Simulation summary

Q: What does SevenNet-0 (machine-learned potential) give for Ba2H3Cl in P-3m1?
A: The elastic stiffness c44 is 27.34 GPa, the ν (Hill average) is 0.304, the longitudinal wave speed cL in a polycrystal is 4.097 km/s, the shear sound speed (polycrystalline) is 2.175 km/s and the elastic-constant Debye temperature TD is 262.0 K.

Q: What does DFT-PBEsol give for K5CuO2Te in P4/mmm (remark: doubtful)?
A: The static relative permittivity is 7.6.

Q: What does vdW-DF2 give for Au2Ni3AgIn2 in C222?
A: The average volume per atom is 17.8 A^3/atom.

Q: What does DFT-PBEsol give for Mn3Si in P63/mmc (remark: not the ground state)?
A: The lowest zone-center optical phonon frequency (negative if imaginary) is 144.1 1/cm.